{"compound": "In₂GaAsPSb", "space_group": "No. 8", "system": "+2.25% shear, axes [100] and [010]", "method": "GGA-PBEsol", "computed Eg [eV]": 0.00}
{"compound": "Zr₃CN₂", "space_group": "No. 164", "system": "with the lattice vectors of Ti₃CN₂", "method": "r2SCAN meta-GGA", "electron-phonon resistivity at 300 K [micro-ohm cm]": 6.7}
{"compound": "GaAl₅PAs₅", "space_group": "No. 156", "system": "(0001) in-plane biaxial strain of +1.2%", "method": "r2SCAN meta-GGA", "a [Å]": 4.028, "cell length c [Å]": 19.55, "volumetric mass density [g/cm³]": 3.688, "mean distance to the closest neighbouring atom [Å]": 2.450, "smallest first-neighbour distance of phosphorus [Å]": 2.385, "distance from phosphorus to the furthest atom in its first coordination sphere [Å]": 2.436}
{"compound": "Zr₃Te", "space_group": "No. 123", "method": "MS0", "density of states within about 0.2 eV of the Fermi energy [states/eV per atom]": 1.210}
{"compound": "Sc₃AsS₂Se₄", "space_group": "No. 8", "system": "+2.25% strain along the [010] axis, no transverse cell relaxation", "method": "MACE-MPA-0+D3(BJ) (machine-learned potential)", "elastic strain energy [meV per atom]": 3.644, "axial stress under uniaxial loading (tensile positive) [GPa]": 2.325}
{"compound": "IrPtGe₄", "space_group": "No. 123", "method": "MS0", "density of states within about 0.2 eV of the Fermi energy [states/eV per atom]": 0.228}
{"compound": "SrLa₂S₂F₄", "space_group": "No. 139", "method": "evGW0@PBEsol", "computed Eg [eV]": 3.79}
{"compound": "ScCuAg", "space_group": "No. 107", "method": "rev-vdW-DF2", "computed Eg [eV]": 0.00}
{"compound": "Na₂PbGeSe₄", "space_group": "No. 8", "system": "(010) in-plane biaxial strain of +0.75%", "method": "GGA-PBEsol", "remark": "without LO-TO splitting", "highest Γ-point phonon frequency [1/cm]": 263}
{"compound": "ScPd2Cu", "space_group": "I4/mmm", "method": "r2SCAN meta-GGA", "mean atomic volume [Å3/atom]": 15.2}
{"compound": "Er2Ni2Al", "space_group": "Immm", "method": "HSE06 hybrid DFT", "computed Eg [eV]": 0.00}
{"compound": "BaSrCdBr6", "space_group": "Imm2", "method": "r2SCAN meta-GGA", "effective mass of electrons [m0]": 0.56}
{"compound": "Cd₂Hg₂ZnSe₅", "space_group": "No. 160", "system": "(101̄0) in-plane biaxial strain of +2.4%", "method": "PET-OMat-S (machine-learned potential)", "remark": "without LO-TO splitting", "highest Γ-point phonon frequency [1/cm]": 194}
{"compound": "AlB2P2As", "space_group": "I-4m2", "method": "SevenNet-l3i5 (machine-learned potential)", "polycrystalline shear modulus in the Voigt-Reuss-Hill approximation [GPa]": 62.53, "aggregate Young's modulus Y (VRH) [GPa]": 162.9, "elastic stiffness c11 [GPa]": 235.9, "elastic stiffness c12 [GPa]": 68.07, "elastic stiffness c13 [GPa]": 103.7, "elastic stiffness c33 [GPa]": 212.8}
{"compound": "Ni₃CuAl₂", "space_group": "No. 156", "method": "WC", "net magnetic moment μ [μB/atom]": 0.06}
{"compound": "TaMo₄W", "space_group": "No. 38", "method": "EAM (force field)", "bulk modulus K [GPa]": 266}